Calculated properties

monoclinic BiSb$_3$Se$_6$ in P2$_1$/m, point defect $\mathrm{V_{Se}}$, at (0.59, 0.25, 0.91) on a 2e lattice site by HSE06 (remark: further charges may be stable) -> ε(2+/0) − E$_v$ 0.71 eV, E$_c$ − ε(2+/0) 0.12 eV